At the HSE06+rVV10 on r2SCAN+rVV10 geometries level, a single Mn atom on unsupported pristine single-layer graphene at 4% equibiaxial tensile strain (remark: the same calculation in r2SCAN+rVV10 missed its lab check; may not be converged) shows an E_sheet + E_free atom − E_sheet+atom at the most stable site of 0.38 eV and a transition-state energy for penetration relative to the free atom of 5.58 eV.

At the rev-vdW-DF2 on r2SCAN+rVV10 geometries level, an individual F atom on a suspended single-layer h-BN membrane with an isolated boron monovacancy (remark: barely checked against measurements; a lower state that displaces an atom of the sheet isn't counted) shows an E_bind at the global-minimum site (free-atom reference, bound states positive) of 3.24 eV, an energy relative to ½ F2 (at its deepest site) of -2.06 eV and an energy relative to an adatom on the pristine sheet (at its deepest site) of -1.16 eV.

According to r2SCAN+rVV10, In single atom + V_S(top) in free-standing GaS monolayer (remark: this method missed its lab check) has an E_sheet + E_free atom − E_sheet+atom at the most stable site of 1.90 eV, a transition-state energy for penetration relative to the free atom of 0.94 eV, a most favorable site energy measured from bulk indium of 0.74 eV, an E_TS for penetration vs. bulk In of 3.58 eV, an energy relative to an adatom on the pristine sheet at its deepest site of -1.10 eV and a transition-state energy for passing through the sheet, relative to an adatom on the pristine sheet of 1.74 eV.

According to RPBE on r2SCAN+rVV10 geometries, a single Zn atom on freestanding graphene containing a 21.8° tilt grain boundary composed of 5-7 rings (remark: the same calculation in r2SCAN+rVV10 missed its lab check) has an E_sheet + E_free atom − E_sheet+atom at the most stable site of -0.09 eV, a transition-state energy for penetration relative to the free atom of 7.25 eV, an energy relative to an adatom on the pristine sheet at its deepest site of -0.01 eV and a transition-state energy for passing through the sheet, relative to an adatom on the pristine sheet of 7.15 eV.

According to HSE06+rVV10 on r2SCAN+rVV10 geometries, isolated Mn atom on a suspended pristine GaSe monolayer (remark: the same calculation in r2SCAN+rVV10 missed its lab check) has an E_sheet + E_free atom − E_sheet+atom at the most stable site of 0.53 eV and a transition-state energy for penetration relative to the free atom of 0.53 eV.

At the HSE06+rVV10 on r2SCAN+rVV10 geometries level, one Pd atom on free-standing monolayer 1H-MoS2 with a vacancy of one Mo and three of its S neighbours (cut from the upper face) (remark: the same calculation in r2SCAN+rVV10 missed its lab check) shows an E_sheet + E_free atom − E_sheet+atom at the most stable site of 4.61 eV, a transition-state energy for penetration relative to the free atom of -3.93 eV, an energy relative to an adatom on the pristine sheet at its deepest site of -2.46 eV and a transition-state energy for passing through the sheet, relative to an adatom on the pristine sheet of -1.78 eV.

At the HSE06+rVV10 on r2SCAN+rVV10 geometries level, lone lithium atom on a free-standing one-layer 1T-SnS2 membrane with two S vacancies, one in each face and as near each other as possible (remark: the same calculation in r2SCAN+rVV10 missed its lab check) shows an E_sheet + E_free atom − E_sheet+atom at the most stable site of 2.74 eV, a transition-state energy for penetration relative to the free atom of -1.53 eV, an energy relative to an adatom on the pristine sheet at its deepest site of -0.10 eV and a transition-state energy for passing through the sheet, relative to an adatom on the pristine sheet of 1.11 eV.

At the HSE06-D3(BJ) on r2SCAN+rVV10 geometries level, one H atom on free-standing graphene with a single C vacancy (remark: barely checked against measurements) shows an E_bind at the global-minimum site (free-atom reference, bound states positive) of 4.28 eV, an energy relative to ½ H2 (at its deepest site) of -2.02 eV and an energy relative to an adatom on the pristine sheet (at its deepest site) of -3.51 eV.

At the HSE06+rVV10 on r2SCAN+rVV10 geometries level, single Sn atom on freestanding monolayer 1H-MoTe2 with an O_Te substitutional defect in the upper face (remark: the same calculation in r2SCAN+rVV10 missed its lab check) shows an E_sheet + E_free atom − E_sheet+atom at the most stable site of 1.96 eV, a transition-state energy for penetration relative to the free atom of 0.77 eV, an energy relative to an adatom on the pristine sheet at its deepest site of -0.73 eV and a transition-state energy for passing through the sheet, relative to an adatom on the pristine sheet of 2.00 eV.

According to PBEsol on rescaled r2SCAN geometries, a pair of hydrogen interstitials in cubic Al (space group Fm-3m, #225) (supercell with 108 lattice sites) (remark: not checked against measurements; takes r2SCAN's k-mesh correction, which is too large for this functional) has an E_b of the most stable configuration found (E_b > 0 for attraction) of 0.066 eV.

At the rev-vdW-DF2 on r2SCAN+rVV10 geometries level, single Rh atom on free-standing monolayer 1H-MoSe2 with a single Mo vacancy (remark: the same calculation in r2SCAN+rVV10 missed its lab check) shows an E_sheet + E_free atom − E_sheet+atom at the most stable site of 9.04 eV, a transition-state energy for penetration relative to the free atom of -5.03 eV, an energy relative to an adatom on the pristine sheet at its deepest site of -6.03 eV and a transition-state energy for passing through the sheet, relative to an adatom on the pristine sheet of -2.02 eV.

At the RPBE on r2SCAN+rVV10 geometries level, one V atom on free-standing monolayer 1H-MoS2 with O in place of both S atoms of one column (remark: the same calculation in r2SCAN+rVV10 missed its lab check; a lower state that displaces an atom of the sheet isn't counted) shows an E_sheet + E_free atom − E_sheet+atom at the most stable site of 2.19 eV and an energy relative to an adatom on the pristine sheet at its deepest site of -0.17 eV.

According to r2SCAN+rVV10 on rev-vdW-DF2 geometries, one iron atom on an unsupported, defect-free monolayer of 1H-NbS2 (remark: this method missed its lab check; noisy, as this method makes the sheet falsely magnetic) has an E_sheet + E_free atom − E_sheet+atom at the most stable site of 4.32 eV and a transition-state energy for penetration relative to the free atom of -1.33 eV.

At the RPBE on r2SCAN+rVV10 geometries level, one Mo atom on free-standing graphene with a single C vacancy under 4% biaxial tensile strain (remark: the same calculation in r2SCAN+rVV10 missed its lab check) shows an E_sheet + E_free atom − E_sheet+atom at the most stable site of 7.60 eV, a transition-state energy for penetration relative to the free atom of -4.57 eV, an energy relative to an adatom on the pristine sheet at its deepest site of -7.62 eV and a transition-state energy for passing through the sheet, relative to an adatom on the pristine sheet of -4.59 eV.

At the HSE06+rVV10 on r2SCAN+rVV10 geometries level, Re single atom on freestanding graphene with a V_6 hole (one C6 ring removed) edged by 6 substitutional O atoms (remark: the same calculation in r2SCAN+rVV10 missed its lab check; a second code binds it more weakly; a lower state that displaces an atom of the sheet isn't counted) shows an E_sheet + E_free atom − E_sheet+atom at the most stable site of 1.82 eV.

According to RPBE on rescaled r2SCAN geometries, the W-F pair (W on Cu's site and F on Cu's site) in Cu (space group Fm-3m) (108-site supercell, 2.07 Å apart, on lattice sites 2.53 Å apart, sharing 4 host neighbours) (remark: the same calculation in r2SCAN missed its lab check on indium's pairs in Cu and Ag) has a binding energy of the complex (positive if association is favoured) of 0.175 eV.